Simulation summary

MoCl4* + B* -> MoCl3* + BCl* on Mo (321)
functional: RPBE//rev-vdW-DF2
remark: a lower path, on which other bonds change too, may exist; a reactant or product has no intact minimum
barrier height from the separately adsorbed reactants: 0.86 eV

the reaction NH2* + O* → NH* + OH* on Ru(10-15)
functional: RPBE//rev-vdW-DF2
barrier height from the separately adsorbed reactants: 1.71 eV